First-principles data

Ti6IrPd in I4/mmm by HSE06 => density of states within about 0.2 eV of the Fermi level 0.849 states/eV per atom
Sn6O in P-31m by r²SCAN-L => density of states within about 0.2 eV of the Fermi level 0.589 states/eV per atom
K2Mg3SnP4 in C222 by HSE06 => computed smallest direct gap 2.158 eV
TiWP2 in P-3m1 by HISS => density of states within about 0.2 eV of the Fermi level 0.266 states/eV per atom, mean Fermi velocity 4.731 10⁵ m/s
LaNbS4 in C2/c by PET-MAD-S 1.6 (machine-learned potential) => volume 23.6 Å³/atom
Nb7Au in P4/mmm by rev-vdW-DF2 => density of states within about 0.2 eV of the Fermi level 0.918 states/eV per atom
infinite-layer SrCuO2 in P4/mmm, under uniaxial strain of +2.25% in the [100] direction, other dimensions fixed by LDA => density of states within about 0.2 eV of the Fermi level 0.189 states/eV per atom, mean Fermi velocity 6.495 10⁵ m/s
K4H2ClBr in P2/m by r2SCAN (remark: doubtful) => hole mass (harmonic mean over directions) 3.648 m_e
AcCuOTe in P4/nmm, (001)-plane biaxial strain: -1% by r2SCAN => energy relative to the unstrained cell 1.676 meV/atom, mean in-plane stress, positive in tension -1.241 GPa
Sc2Ru4BCSi2 in Amm2 by PET-OMat-S (machine-learned potential) => bulk modulus 192 GPa
SrPd3PtAg in R3m by r²SCAN+SOC => volume 18.4 Å³/atom
CsCl-type FeAl by PBEsol => lattice constant a 2.846 Å, density 5.969 g/cm³, mean distance to the nearest neighbour 2.464 Å, mean distance from Al to its 8 nearest neighbours 2.464 Å [measured: a = 2.903 Å (CsCl type), density = 5.56 g/cm³]
ordered Cs0.25K0.25Rb0.5MgP in I4mm by r2SCAN => formation energy -0.79 eV/atom
CaCuZn in Imma by PET-OMAD-S (machine-learned potential) => shear modulus (Hill average) 24.18 GPa, Young's modulus (Hill average) 63.73 GPa, Poisson's ratio (Hill average) 0.318, longitudinal speed of sound in a polycrystal 4.157 km/s, transverse speed of sound in a polycrystal 2.147 km/s, elastic Debye temperature 273.9 K
Zr2GeSi2 in C2/c by PBEsol => lowest optical phonon at the zone centre (negative if imaginary) 117.9 cm⁻¹, electron-phonon coupling constant λ 0.575, electrons' mean free path at 300 K 4.749 nm
AgRhS2 in R-3m by r²SCAN-L => computed band gap 0.78 eV
Pd7Pb in I4/mmm by AM05 => volume 15.4 Å³/atom
SrSWO6 in P3 by HSE06 (remark: doubtful) => hole mass (harmonic mean over directions) 4.486 m_e
In2AlBP4 in I-42m by PBEsol => volume 20.0 Å³/atom
ordered BaHf0.5Zr0.5O3 in P4/mmm, (001)-plane biaxial strain: -2.4% by DD-RSH-CAM => computed band gap 5.93 eV
Sn3S2Se4 in P3m1, -0.5% uniaxial strain along [0001] by rVV10 => energy relative to the unstrained cell 0.056 meV/atom, uniaxial stress, positive in tension -0.140 GPa
SnPt3S4Se2Te2 in P1 by r²SCAN+D3(BJ) => density 7.742 g/cm³, mean distance to the nearest neighbour 2.486 Å, lattice constant a 6.436 Å, lattice constant b 6.603 Å, lattice constant c 7.478 Å, mean distance from Pt to its 6 nearest neighbours 2.510 Å
CaAgZn2Al in Imm2 by PBEsol => computed band gap 0.00 eV
FeNi5Ga2 in I4/mmm by PBEsol => bulk modulus 200 GPa